With r2SCAN with semicore states, we obtain for the 96 O atoms in amorphous Ga-Zn oxide (Ga:Zn = 2:1) (defect-free, quenched sample 3) (remark: such values missed their lab check; a learned potential made the glass) a mean size of the quadrupole coupling C_Q of ¹⁷O (over all) of 4.68 MHz, a mean size of the quadrupole coupling C_Q of ¹⁷O (over the 73 bonded to 3 metals) of 5.09 MHz and a mean size of the quadrupole coupling C_Q of ¹⁷O (over the 21 bonded to 4 metals) of 3.10 MHz.

Calculations on the 102 O atoms in amorphous In-Zn-O with In:Zn = 5:1 (quenched sample no. 4, free of defects) with r2SCAN with semicore states (remark: such values missed their lab check; a learned potential made the glass) yield a mean size of the quadrupole coupling C_Q of ¹⁷O (over all) of 3.01 MHz, a mean size of the quadrupole coupling C_Q of ¹⁷O (over the 26 bonded to 3 metals) of 4.48 MHz and a mean size of the quadrupole coupling C_Q of ¹⁷O (over the 74 bonded to 4 metals) of 2.50 MHz.

With LAK on r2SCAN geometries, we obtain for the 84 O atoms in amorphous In-Zn-O with In:Zn = 1:2 (quenched sample no. 5, free of defects) (remark: such values missed their lab check; a learned potential made the glass) a mean size of the quadrupole coupling C_Q of ¹⁷O (over all) of 2.40 MHz, a mean size of the quadrupole coupling C_Q of ¹⁷O (over the 9 bonded to 3 metals) of 3.82 MHz and a mean size of the quadrupole coupling C_Q of ¹⁷O (over the 73 bonded to 4 metals) of 2.25 MHz.